* Sb atom occupying an Ti site in amorphous TiN, mean across local environments, one per site: r2SCAN meta-GGA (remark: not checked against measurements; a learned potential made the glass; sites were chosen for an easy hop of the host's atom) ΔE‡ for the hop into a neighboring Ti vacancy 0.48 eV
* c-boron nitride, Si_B-V_B, charge 0, spin 1, about Cs symmetry, nucleus: N with 3 B at 1.50 to 1.52 Å, 2.8 Å from the atom with the most spin, mean of 2 alike: PBEsol on HSE06 geometries ¹⁴N Fermi contact hyperfine constant 16.7 MHz, dipolar hyperfine coupling T of ¹⁴N (A∥ = A_iso + 2T) 10.6 MHz, ¹⁴N quadrupole coupling constant e²qQ/h 0.57 MHz, spin density integrated over the atom's Voronoi cell 0.408 electrons
* *(CH3)2NNH2 → *CH3N(CH3)NH + *H over Pt(111): r2SCAN+rVV10//rev-vdW-DF2 (remark: not checked against measurements) reaction energy for separately adsorbed reactants and products -0.28 eV
* Ir(cyclo[CH2CH2CHCHCH2CHCHCH])(C2H5C5H4) adsorbed on Ir(100): r2SCAN+rVV10//rev-vdW-DF2 (remark: the same calculation in rev-vdW-DF2 missed its lab check; an adsorbate's ring lies on the surface, and has nearly left its metal) formation energy referenced to solid Ir and gas-phase CH4 and H2 12.31 eV
* O vacancy near the interface of SiO2 on the (0001) and (000-1) faces of 4H-SiC, 3.5 Å into the amorphous SiO2 from interface 1, the Si face, (0001), of 4H-SiC against SiO2, total charge 0, reaction: Si-Si + a free H atom → Si• + H-Si, or a bridge of H: LC-ωPBE (remark: one path at one site in one model; not checked against measurements) E_TS vs. neutral site + free H atom 0.43 eV
* reactant complex of the gas-phase abstraction Al(N(CH3)2)3 + NH2 → Al(CH3NCH2)(N(CH3)2)2 + NH3, spin doublet: PBE0-D3(BJ)//ωB97X-D3(BJ) (remark: not checked against measurements) enthalpy relative to the separated reactants at 298 K -188.8 kJ/mol
* the reaction Ru(CH2CHCH2)2(cod)* → Ru(CH2CHCH2)(CH2CHCH)(cod)* + H* on Ru(0001) precovered with 1.9 CH2CHCH2 per nm², 1.59 nm² cell, cod: 1,5-cyclooctadiene: harmonic transition-state theory on rev-vdW-DF2 (remark: this method missed its lab check on clean surfaces' barriers; may be too fast, as any rise to the separated fragments isn't counted) log10 of the forward rate constant in s⁻¹ at 200 °C 12.1, log10 of the forward rate constant in s⁻¹ at 300 °C 12.3, log10 of the forward rate constant in s⁻¹ at 400 °C 12.4
* orthorhombic (Pca2_1) Hf0.5Zr0.5O2(001) ferroelectric capacitor with N-terminated TiN(111) electrodes at zero bias, 10 cation layers, ordered alloy, rock-salt TiN pseudomorphic to the film, abrupt, single domain, P = 0 for cubic fluorite, layers numbered from the interface the polarization points away from: r2SCAN+rVV10 (remark: not checked against measurements; an electrode reconstructed) mean Bader charge per cation in cation plane 1 2.62 e, mean Bader charge per cation in cation plane 2 2.67 e, mean Bader charge per cation in cation plane 3 2.67 e, mean Bader charge per cation in cation plane 4 2.67 e, mean Bader charge per cation in cation plane 5 2.67 e, mean Bader charge per cation in cation plane 6 2.67 e
* β-gallia, Mg_Ga-V_Ga, at Ga sites with 4 O neighbors (average 1.84 Å) and 6 O neighbors (average 2.00 Å), spin moment 2 μB in the -2 charge state and 1 μB in the -3 charge state, with the -3 charge state in a metastable structure: DD-r2SCAN (remark: the pair isn't bound at some charges; its two charges lie on unlike sites; such values missed their lab check) vertical optical emission energy, conduction band to defect, charge -2 before capture 0.68 eV, E_opt (vertical), electron photoionization to the conduction band from charge -3 3.41 eV
* reaction Ni(CH2CHCH2)(Cp)* → Ni(CH2CHCH)(Cp)* + H* on Al/Ni-terminated NiAl(110) precovered with 5.3 CH3 per nm², surface cell area 0.94 nm²: RPBE//rev-vdW-DF2 energy of the activated complex relative to the reactant in the gas phase 2.01 eV, transition-state energy relative to that on the clean surface, both referenced to the gas phase 0.44 eV
* the aqueous oxidation of the Si-Ge bond of Si(OH)3-GeH3 (a cluster model of SiGe) by H2O2 with F⁻, 3 further explicit waters, etchant at 1 mol/L, its parts already together, multistep oxidation: PBE0-D3(BJ)/SMD//B3LYP-D4 (remark: this method missed its lab check) ΔG_RC relative to isolated reactants (T = 25 °C) -3.3 kJ/mol, G(TS1) − G(separated reactants) for Si–F formation at 25 °C 32.5 kJ/mol, G_rel of the 1st intermediate (adduct, T = 25 °C, referenced to separated reactants) 20.9 kJ/mol, G(TS2) − G(separated reactants) for the Si–Ge bond-breaking step at 25 °C 32.1 kJ/mol, relative Gibbs energy ΔG of INT2 (bond cleaved, incoming group bound to the central atom, 25 °C, separated reactants as zero) -3.1 kJ/mol, Gibbs energy of the third transition state relative to the separated reactants (Ge-O forms, O-O breaks and H transfer, 25 °C) 44.4 kJ/mol
* β-Si3N4(0001) (OH: 6.0 nm⁻², NH: 6.0 nm⁻²), those unreacted N-H bonds that were held in place (7 per cell) around the step O-H* + HfCl4 → O-HfCl3* + HCl, cell area 1.5 nm²: finite-field PBEsol (remark: not checked against measurements; the product may have lower forms; each bond is taken as a local mode) total stretching-mode intensity I_IR after the reaction step (surface-normal field) 73 km/mol
* amorphous In-Ga-Zn oxide (In:Ga:Zn = 5:1:3), Zn atom (bonded to 4 O; 3.45 Å from the defect) at an O vacancy holding two H (charge 0; as two H on metals; the missing O was bonded to 2 In, 1 Ga and 1 Zn; nearest metals Zn at 2.1 Å, Ga at 2.1 Å, In at 2.2 Å, In at 2.3 Å and In at 3.4 Å): r2SCAN meta-GGA (remark: not checked against measurements; a learned potential made the glass; with the core hole its sign may differ) initial-state contribution to the Zn 1s binding energy shift from the average over Zn atoms in the defect-free film 0.34 eV, initial-state contribution to the Zn 1s binding energy shift, referenced to the same atom with no defect present 0.00 eV
* fluorine interstitial (F_i) in a-In-Ga-Zn-O with In:Ga:Zn = 1:3:6, per-site values, averaged: HSE06 hybrid DFT (remark: a learned potential made the glass; not checked against measurements; a lower hop is often missed; one hop doesn't show how mobile it is) minimum single-hop activation energy for F migration, q = -1 0.83 eV
* baddeleyite-type hafnium dioxide, Nb_Hf-H_i, charge -1, C1 symmetry, local vibrational mode: the 2nd highest of 3: PBEsol at r2SCAN's lattice harmonic wavenumber ν̃ 1207 cm⁻¹
* elemental tantalum (Ta) [No. 229], migration of the Zn interstitial: PBEsol on r2SCAN geometries (remark: not checked against measurements; activation energies built on it missed their lab check) barrier to long-range 3D migration 0.22 eV
* amorphous In-Ga oxide (In:Ga = 2:1), Ga atom (bonded to 5 O; 2.72 Å from the defect) at interstitial H (charge +1; as a hydroxyl; nearest metals In at 2.4 Å, In at 2.4 Å, In at 2.7 Å, Ga at 2.7 Å and Ga at 2.9 Å): LAK on r2SCAN geometries (remark: such values missed their lab check; a learned potential made the glass) gallium-71 quadrupolar coupling C_Q 8.5 MHz
* amorphous phase of In-Ga-Zn-O with 3:1:1 cation stoichiometry, In atom (with a share of the trapped electrons; neighbours O at 2.17, 2.28, 2.36, 2.36 and 2.37 Å; nearest metal In at 2.85 Å; 2.47 Å from the defect) at interstitial H (charge -1; as a hydroxyl; nearest metals Zn at 2.3 Å, In at 2.5 Å, Zn at 2.5 Å, In at 2.7 Å and In at 3.0 Å): r2SCAN meta-GGA (remark: not checked against measurements; a learned potential made the glass; metals trap two of the electrons, and in HSE06 such forms are almost never as stable as charge +1; without the cell's charged background, about 0.2 eV higher per unit of positive charge; with the core hole its sign may differ) initial-state contribution to the In 1s binding energy shift from the average over In atoms in the defect-free film 0.58 eV, initial-state contribution to the In 1s binding energy shift, referenced to the same atom with no defect present 0.18 eV
* alpha-Al2O3 [R-3c], La on Al's site next to interstitial O, charge +1, spin 1/2, about C1 symmetry, nucleus: Al with 6 O at 1.77 to 1.96 Å, 1.78 Å from the atom with the most spin: DD-PBE0 on HSE06 geometries (remark: the isotropic part lacks core polarization) ²⁷Al Fermi contact coupling A_iso -16.8 MHz, axial part b of the aluminum-27 hyperfine interaction (A∥ = A_iso + 2b) 1.61 MHz
* hexagonal La2O3 [P-3m1], vanadium (V, which isn't a vacancy) on La's site, net spin 3 μB at charge -1 and 4 μB at charge -2, in a metastable form at charge -1: HISS (remark: it has rearranged away from the named sites; this method missed its lab check) trap level E_t − E_v (−1/−2) 5.41 eV, trap depth E_c − E_t (−1/−2) 0.49 eV
* perovskite CaTiO3 with 2 Sr for Ca and 2 Hf for Ti in 8 formula units, one quasi-random cell, stress-free, space group Cc, pseudocubic axes a ≤ b ≤ c: PBEsol on r2SCAN+rVV10 geometries (remark: not checked against measurements) average Born effective charge of O along the a axis -2.94 e, site-averaged b-axis Born effective charge of oxygen -2.94 e, mean Born effective charge Z*_cc of O -2.74 e
* amorphous phase of In-Ga-Zn-O with 1:4:1 cation stoichiometry, In atom (bonded to 5 O; 3.96 Å from the defect) at an O vacancy holding one H (charge -1; as H on metal; the missing O was bonded to 1 In and 2 Ga; nearest metals In at 1.8 Å, Ga at 1.8 Å, Ga at 2.4 Å, Ga at 3.2 Å and Ga at 3.3 Å): LAK on r2SCAN geometries (remark: such values missed their lab check, which had only other elements; a learned potential made the glass; metals trap two of the electrons, and in HSE06 such forms are almost never as stable as charge +1) nuclear quadrupole interaction constant C_Q(¹¹⁵In) -146 MHz
* gaseous CoCl2(NH2), name: amidodichlorocobalt: binary-encounter-Bethe (BEB) theory on G0W0 levels//ωB97X-D3(BJ) (remark: not checked against measurements) total electron impact ionisation cross-section at 12 eV 0.253 Å², total electron impact ionisation cross-section at 15 eV 1.76 Å², total electron impact ionisation cross-section at 20 eV 4.36 Å², total electron impact ionisation cross-section at 30 eV 8.03 Å², total electron impact ionisation cross-section at 50 eV 11.4 Å², total electron impact ionisation cross-section at 70 eV 12.3 Å²
* Ni2Si [Pnma], Cd migration by the vacancy mechanism, on Ni's site, paired with a vacancy of Ni, axes b < a < c: PBEsol on r2SCAN geometries (remark: not checked against measurements; activation energies built on it missed their lab check) migration energy along [100] 1.47 eV, upper estimate of the hopping barrier for two-dimensional migration within the (001) plane 1.50 eV, upper limit on the migration energy for diffusion in all three dimensions 1.75 eV, highest transition-state energy among the impurity hops, referenced to the ground-state impurity–vacancy complex 1.07 eV